DFT results

Q: What does HSEsol give for CrW<sub>2</sub>Se<sub>4</sub>Te<sub>2</sub> (No. 156) (uniaxial [0001] strain of -3.6%, laterally clamped) (remark: not the ground state; doubtful)?
A: The computed minimum direct band gap is 1.183 eV.

Task: estimate the BEEF-vdW result for ordered YInSe<sub>1.5</sub>S<sub>1.5</sub> (No. 1).
Answer: ΔH<sub>f</sub> -1.25 eV atom⁻¹

Task: estimate the r²SCAN result for half-Heusler IrNbGe (uniaxially strained by +1.5% along [111]).
Answer: strain energy 3.152 meV/atom and σ<sub>uniaxial</sub> (tensile > 0) 3.841 GPa

Experimentally, BiCuS2 (Pnma) has a band gap of 1.65 eV (approximate value).
Q: What does HISS give for emplectite BiCuS<sub>2</sub>?
A: The computed VBM–CBM gap is 1.60 eV.

Task: estimate the SevenNet-l3i5 (machine-learned potential) result for Sc<sub>2</sub>OSeF<sub>2</sub> (No. 166).
Answer: ΔH<sub>f</sub> -3.06 eV atom⁻¹

Task: estimate the GGA-PBEsol result for ordered Zr<sub>0.5</sub>Ti<sub>0.5</sub>N (No. 166).
Answer: in-plane ρ<sub>0</sub> × λ (⊥ c) 7.054 10⁻¹⁶ Ω m² and ρλ product along [001] 6.442 10⁻¹⁶ Ω m²

Task: estimate the HSE result for Sc4GeO8 (C2/m).
Answer: computed VBM–CBM gap 5.18 eV

Q: What does GGA-PBEsol give for intermetallic BaAu<sub>2</sub> (No. 191)?
A: The electronic DOS in a window of about ±0.2 eV centered on the Fermi energy is 0.353 states/eV per atom.

Task: estimate the PET-OMAD-S (machine-learned potential) result for TiTa2WN4 (P3m1) (remark: without LO-TO splitting).
Answer: highest Γ-point phonon frequency 615 1/cm

Q: What does PET-OMat-S (machine-learned potential) give for intermetallic CeZn<sub>2</sub>GaAl (No. 44)?
A: The ΔH<sub>f</sub> is -0.41 eV atom⁻¹.

Task: estimate the GGA-PBEsol result for ordered Sr<sub>2.5</sub>Ca<sub>0.5</sub>Ag<sub>2</sub>Hg (No. 12).
Answer: computed VBM–CBM gap 0.00 eV

Q: What does GGA-PBEsol give for ordered Zr<sub>0.5</sub>Ti<sub>0.5</sub>Cu<sub>2</sub>In (No. 123) (remark: without LO-TO splitting)?
A: The highest Γ-point phonon frequency is 237 1/cm.

Q: What does SevenNet-0 (machine-learned potential) give for NbN (Pm-3m) (on the lattice of NbO)?
A: The lowest q = 0 optical phonon frequency ν<sub>opt</sub> (minus sign if imaginary) is -43.38 1/cm.

Task: estimate the SCAN result for Zr2PdSb3 (P-4m2).
Answer: electronic DOS in a window of about ±0.2 eV centered on the Fermi energy 0.498 states/eV per atom

Q: What does r²SCAN-L give for InGa4P4Sb (R3m) (remark: doubtful: it includes the strain energy of another functional's geometry)?
A: The ΔH<sub>f</sub> is -0.36 eV atom⁻¹.

Q: What does PET-MAD-S 1.6 (machine-learned potential) give for YScSe2 (R-3m)?
A: The bulk modulus B is 79 GPa.

Task: estimate the MS0 result for intermetallic Ti<sub>2</sub>TaMo<sub>2</sub> (No. 166) (remark: doubtful: it includes the strain energy of another functional's geometry).
Answer: ΔH<sub>f</sub> -0.14 eV atom⁻¹

When LiSn (ζ) is measured, the formation enthalpy is -70.2 kJ/mol, or -0.364 eV/atom.
Q: What does PET-MAD-S 1.6 (machine-learned potential) give for intermetallic LiSn (No. 10)?
A: The ΔH<sub>f</sub> is -0.34 eV atom⁻¹.

Q: What does r²SCAN+D3(BJ) give for BFCl<sub>2</sub> (No. 63)?
A: The volume is 22.1 Å³/atom.

Q: What does AM05+U give for BaCo<sub>2</sub>F<sub>6</sub> (barium cobalt fluoride) (No. 162) (uniaxially strained by +2.4% along [11-20])?
A: The net magnetic moment μ is 0.67 μ_B/atom.

Task: estimate the GGA-PBEsol result for NiMnPt<sub>2</sub>Co<sub>4</sub>Cu<sub>4</sub> (No. 139).
Answer: computed VBM–CBM gap 0.00 eV

Q: What does LC-ωPBE give for HfSnSi<sub>2</sub>O<sub>7</sub> (No. 5)?
A: The computed minimum direct band gap is 9.030 eV.

Q: What does r²SCAN give for MgCu4S3Te2 (R3m) (remark: without LO-TO splitting)?
A: The highest Γ-point phonon frequency is 327 1/cm.

Task: estimate the GAM result for KAg<sub>3</sub>TiSe<sub>4</sub> (potassium silver titanium selenide) (No. 215).
Answer: elastic stiffness c44 2.86 GPa and VRH Poisson's ratio 0.401